When SiC7 (P-43m) is calculated with Tersoff (force field), the bulk modulus is 351 GPa.